Calculated properties

1. Si(111), with one H on each top Si atom, etch step (*Si)SiBr3 + Br(g) → *Si• + SiBr4(g) (Br• breaking the last Si-Si back bond; once the site has reacted with 2 HBr), 1.15 nm² cell: transition-state theory on RPBE//r2SCAN+rVV10 (remark: r2SCAN+rVV10 missed its lab check on barriers; semilocal DFT tends to lower or remove radicals' barriers; the path was followed in a higher electronic state; without the halogen atom's spin-orbit coupling) log10(rate/s⁻¹) per free site, from the gas at 1 Torr and 25 °C -3.5, log10(rate/s⁻¹) per free site, from the gas at 1 Torr and 250 °C -0.2, log10(rate/s⁻¹) per free site, from the gas at 1 Torr and 600 °C 1.6
2. amorphous HfO$_2$ with 6.7 F atoms/nm², F atom (bonded to Xe, and to Hf of the surface) of intact adsorbed XeF2, surface coverage 0.84 nm⁻²: r2SCAN ΔSCF on r2SCAN+rVV10 geometries (remark: its lab check passed, but had no case like this; one small patch, and a learned potential made the glass; the surface is metastable, as it has a lower form; at best metastable, as a reacted form is lower; less sure, as electrons probably drifted into a level that the hole pulls down) binding energy E$_b$ of the fluorine 1s level with respect to the vacuum level of the surface without adsorbates (calibrated to one measured line) 691.72 eV
3. amorphous SiO2 with 2.1 OSiMe3 and 2.1 OH per nm², C atom (in C11H20O2; bonded to H and 2 C) of reacted 2,2,6,6-tetramethyl-3,5-heptanedione (enol) (turned into C12H23O2 (with CH3 from the slab, on Si)), coverage 0.69 per nm²: r2SCAN ΔSCF on r2SCAN+rVV10 geometries (remark: not checked against measurements; one small patch, and a learned potential made the glass; the surface is metastable, as it has a lower form; other products may be lower) core-level C 1s binding-energy shift (relative to C bonded to H and 2 C in gaseous Hthd) -1.32 eV, initial-state part of the C 1s shift (relative to C bonded to H and 2 C in gaseous Hthd) -0.57 eV, final-state (screening) part of the C 1s shift (relative to C bonded to H and 2 C in gaseous Hthd) -0.75 eV
4. gaseous Bi(C3HF6O)3(py)2 (C3HF6O has SMILES [O-]C(C(F)(F)F)C(F)(F)F), from the crystal with space group P32, 3 formula units per primitive cell: rev-vdW-DF2 μ 11.84 D, harmonic frequency of the softest vibrational mode 7 cm^-1, mean Bi-O bond length 2.164 Å, mean Bi-N bond length 2.711 Å
5. HCOOH* → CHOH* + O* on Cp-precovered Ir(111) (1.9 Cp/nm²), in-plane cell area 1.61 nm²: RPBE//rev-vdW-DF2 (remark: the layer has a lower arrangement that the search missed) E$_{TS}$ − E(separately adsorbed products) 0.58 eV
6. a single Sb adatom at an A step (with a square microfacet) of Pt(111): r2SCAN+rVV10 (remark: not checked against measurements; the slab's magnetism may be an artefact) E$_{ads}$ at the step foot (vs. free atom, negative = bound) -5.627 eV
7. β-gallium oxide, substitutional Ir on the Ga site (Ir$_{\mathrm{Ga}}$), charge +2, spin 1, on the Ga site with 6 O at a mean 2.00 Å, about Cs symmetry, nucleus: Ga with 4 O at 1.81 to 1.94 Å, 3.39 Å from the atom with the most spin: DD-PBE0 on HSE06 geometries e²qQ/h for ⁶⁹Ga 31.4 MHz, Voronoi spin population of the atom 0.005 electrons
8. non-crystalline In–Ga–Zn oxide with [In]:[Ga]:[Zn] = 2:1:3, O atom (neighbours Zn at 1.95 Å (which has 4 O), Zn at 1.99 Å (4 O), Zn at 2.08 Å (4 O), In at 2.27 Å (6 O)), non-defective cell, melt-quench realization 1, spectrum broadened by 1 eV, photon energies calibrated using the experimental ZnO peak: LAK with a full core hole on r2SCAN geometries (remark: not checked against measurements; a learned potential made the glass) O K-edge XAS peak cross-section (1st of 3 peaks) 1.13 Mb, O K-edge XAS peak cross-section (peak 2 of 3) 0.83 Mb, O K-edge absorption cross section at the 3rd of 3 peaks 0.47 Mb
9. single interstitial B atom in a-Cu$_{50}$Zr$_{50}$, largest interstitial voids as initial sites, relaxed, arithmetic mean over sites: RPBE on r2SCAN geometries (remark: not checked against measurements; a learned potential made the glass) solution energy with bulk boron as the reference state -0.65 eV, E$_{sol}$ at the saddle point of the easiest hop, referenced to bulk B 0.15 eV
10. Al$_2$O$_3$/Ge(001) interface, added N atom (bonded to 3 Ge at 1.91 to 1.92 Å; 1.2 Å into the Ge from the interface) at a Ge dangling bond (backed by three Ge) with N in place of the Ge (charge -1; spin moment 1 μB; 1.2 Å into the Ge from the interface) in a stack: HSE06 ΔSCF (remark: atoms' shifts narrowly missed their lab check; one small model of the interface; the mean of any spin-split line) N 1s peak position in binding energy (zero at the Ge VBM, one-point experimental calibration) 396.54 eV
11. AlN(0001) surface precovered with 3/4 ML OH and 1/4 ML H$_2$O atop Al, with 8.0 HCl per nm² then adsorbed, surface area of 1.00 nm² per cell: r2SCAN+rVV10 (remark: a rebuilt layer, which a real surface needn't reach; the polar slab has an unscreened field; the starting surface has a lower form) surface-modification-induced change in vacuum level relative to the electrostatic potential at the slab center 1.52 eV
12. F on O's site in amorphous In-Ga-Zn oxide (In:Ga:Zn = 1:1:4), at an O site originally bonded to Ga at 1.82 Å, Zn at 1.89 Å, Zn at 1.92 Å: DD-PBE0 (remark: a learned potential made the glass; not checked against measurements; one site in one model) Fermi level, counted upwards from the conduction band minimum, at which the ion takes two electrons and parts into a neutral O vacancy and a distant ion (charge +1) 0.07 eV
13. a-In-Ga-O (cation ratio In:Ga = 1:1), In atom (neighbours O at 2.10, 2.12, 2.13, 2.19, 2.22 and 2.45 Å; nearest metal Ga at 3.02 Å), pristine, quenched model 5: r2SCAN ΔSCF (remark: not checked against measurements; a learned potential made the glass) core-electron binding energy shift ΔCEBE of In 3d from the In mean in the defect-free film -0.05 eV
14. transition state no. 3 for Si-N bond cleavage of the silicon nitride cluster model Si(NH$_2$)$_3$-NH$_2$ by aqueous H$_3$O⁺-assisted acid hydrolysis, 2 further explicit waters, etchant at 1 mol/L, associative path; at this point: Si-N breaks: ωB97M-V/SMD//B3LYP-D4 bond order (Wiberg) of the Si–N linkage to the departing fragment 0.13, IAO net charge q(Si) of the central atom 1.81 e, IAO charge on the leaving N -0.84 e
15. aqueous cleavage of the Si-O bond of Si(OH)2-O in the ring Si(OH)2O(SiH2O)2 (a cluster model of strained SiO2) by two HF, 1 M pre-complexed etchant, +3 explicit H2O, associative route, alternative to the lowest route found: PBE0-D3(BJ)/SMD//B3LYP-D4 (remark: this method missed its lab check) ΔG‡(25 °C, largest rise from reactants or any earlier minimum) 60.7 kJ mol⁻¹
16. Zn/Ge co-doped rocksalt AlN with 16.7% Zn and 16.7% Ge on the cation sites, zero stress, one Al$_{32}$Zn$_8$Ge$_8$N$_{48}$ special quasirandom structure (SQS): HSE06 on r2SCAN+rVV10 geometries (remark: this method missed its lab check) calculated electronic band gap (counting any defect levels) 3.1 eV
17. polar orthorhombic (space group No. 29) ZrO$_2$ co-substituted with La (3.12% of cation sites) and Sc (3.12% of cation sites) plus compensating O-site vacancies (1.56% of O sites), zero external stress, single Zr$_{30}$LaScO$_{63}$ SQS cell, concerted ferroelectric switching by O migration across the cation layers via Pbcm: LDA (remark: not checked against measurements) ΔE$_{sw}$ (switching barrier) 126.3 meV per formula unit, ΔE between final and initial polarization states, E$_{final}$ − E$_{initial}$, with dopants kept on their original sites -1.8 meV per formula unit, spontaneous polarization P$_s$ (half the switched charge along c) 65.4 μC/cm2
18. a single Si adatom on diamond(111), with one H on each top C atom: r2SCAN+rVV10 (remark: not checked against measurements) adsorption energy relative to the free atom (negative = bound) -0.535 eV
19. monoclinic zirconia [#14], substitutional Ga on the Zr site complexed with an O vacancy (Ga$_{\mathrm{Zr}}$–V$_{\mathrm{O}}$), charge +2, spin 1/2, on the O site with 3 Zr at a mean 2.09 Å, about C1 symmetry, nucleus: Zr with 7 O at 2.04 to 2.30 Å, 4.47 Å from the atom with the most spin: DD-PBE0 on HSE06 geometries (remark: the isotropic part lacks core polarization) Zr-91 spin-dipolar hyperfine constant A$_{dip}$ (A∥ = A$_{iso}$ + 2A_dip) -0.79 MHz
20. zincblende gallium phosphide [#216], substitutional Cu on the Ga site (Cu$_{\mathrm{Ga}}$), total magnetic moment 1 μB for q = -1 and 0 μB for q = -2: HSE06 (remark: such values missed their lab check) emission linewidth at 0 K for electron capture by the -1 charge state 0.13 eV, luminescence band width at 0 K for capture of a hole by the defect with charge -2 0.13 eV
21. the reaction CH3CH2OH* → CH2CH2OH* + H* on Mo(110) precovered with 1.1 PhMe per nm², 1.75 nm² cell: harmonic transition-state theory on RPBE//rev-vdW-DF2 (remark: any barrier to entering the layer is left out) decadic logarithm of the reactive sticking coefficient at 300 °C in the absence of blocking by the layer -11.6
22. non-crystalline In–Ga–Zn oxide with [In]:[Ga]:[Zn] = 5:1:6, O atom (neighbours Ga at 1.97 Å (which has 5 O), Zn at 2.01 Å (4 O), In at 2.19 Å (4 O), In at 2.27 Å (4 O); 2.77 Å from the defect) at an O vacancy with one H 3.5 Å away (charge 0; as H on metal; the missing O was bonded to 3 In; the metals nearest to the vacant site are In at 2.0 Å, In at 2.3 Å, In at 2.5 Å, In at 2.8 Å and Zn at 3.4 Å): HSE06 on r2SCAN geometries (remark: a learned potential made the glass; it may ionize in a larger cell; this form is never the stable one in HSE06) s-like net spin within the atom's PAW radius 0.007 electrons, p spin population ρ$_p$ inside the atom's PAW sphere 0.058 electrons
23. amorphous In-Zn oxide (In:Zn = 2:1), O atom (neighbours Zn at 2.06 Å (which has 4 O), In at 2.14 Å (6 O), In at 2.28 Å (6 O), In at 2.28 Å (6 O); 2.49 Å from the defect) at interstitial H (charge -1; as H on metal; nearest metals Zn at 1.7 Å, In at 1.9 Å, In at 2.7 Å, In at 3.1 Å and In at 3.2 Å): r2SCAN (remark: not checked against measurements; a learned potential made the glass; usually not the lowest form at this charge; without the cell's charged background, about 0.2 eV higher per unit of positive charge; with the core hole its sign may differ) initial-state O 1s core-level binding energy shift relative to the O average in the defect-free film -0.51 eV, ΔE$_B$(O 1s, initial state) with respect to the same site in the defect-free cell -0.38 eV
24. zincite (zinc oxide), substitutional Cu on the Zn site complexed with substitutional S on the O site (Cu$_{\mathrm{Zn}}$–S$_{\mathrm{O}}$), charge +2, spin 1/2, about C1 symmetry, nucleus: O with 4 Zn at 1.97 to 2.00 Å, 2.87 Å from the atom with the most spin: HSE06 principal component of A(¹⁷O) with the smallest absolute value -0.36 MHz, ¹⁷O A-tensor eigenvalue of intermediate magnitude -0.39 MHz, oxygen-17 hyperfine interaction tensor eigenvalue farthest from zero -5.18 MHz, core-polarization contribution to the ¹⁷O isotropic hyperfine coupling constant 1.10 MHz